First-principles data

We ran rev-vdW-DF2 on an ultrathin sheet of Hf2ZrTaS8 (space group C2/m) (N = 2 layers) and found that its workfunction is 5.5 eV.

When the (11-20) surface of NiPtBi2 (space group P-3m1) (10.7 Å film) is calculated with r2SCAN+rVV10, the workfunction is 4.4 eV.

When the (010) face of Hg3SeTe2 (space group Imm2) (20.3-Å-thick slab) is calculated with LDA, the workfunction is 5.1 eV.

We ran optB88-vdW on the (100) face of BaMg2AuSi (space group I4mm) (9.1-Å-thick slab) and found that its workfunction is 3.4 eV.

When a slab model of the (100) surface of ScNiC2 (roughly 8 Å in thickness, outermost Ni sites occupied by Co) is calculated with HISS, the workfunction is 3.5 eV.

We ran PBEsol on the (001) surface of CoPd2 (space group I4/mmm) (22.2 Å film) and found that its workfunction is 5.0 eV.

When the (010) surface of Ti5WGe2Si2 (space group Cmmm) (8.7 Å film) is calculated with PBEsol, the workfunction is 4.0 eV.

We ran r²SCAN on a slab model of the (001) surface of HfVO4 (t_film ≈ 10 Å, surface ∥ parent {110}_tet) and found that its workfunction is 7.5 eV.

When the (010) face of AgAuS2 (space group C2/m) (5.4-Å-thick slab) is calculated with PBEsol, the workfunction is 5.2 eV.

When the (100) surface of SrHfIr2Al (space group I-4m2) (4.2 Å film) is calculated with optB88-vdW, the workfunction is 2.7 eV.

When the (10-10) face of Sc4Rh2CuZn (space group R-3m) (5.3-Å-thick slab) is calculated with SG4, the workfunction is 3.3 eV.

We ran r²SCAN on the (001) face of YWN2 (space group Pnma) (15.6-Å-thick slab) (remark: doubtful) and found that its workfunction is 4.3 eV.

We ran r2SCAN+SOC on the (001) face of LaAgZn2 (space group Pnma) (15.3-Å-thick slab) and found that its workfunction is 2.8 eV.

We ran r²SCAN on the (10-10) face of Zr2MoB6 (space group P6/mmm) (18.6-Å-thick slab) and found that its workfunction is 4.1 eV.

We ran HSE12 on the (101) face of Ta4FeZn (space group P4/mcc) (7.8-Å-thick slab) and found that its workfunction is 4.4 eV.

When a slab model of the (110) surface of MgIr4 (approximately 13 Å thick, {210} in cubic notation, with copper replacing the outermost iridium) is calculated with PBEsol, the workfunction is 5.0 eV.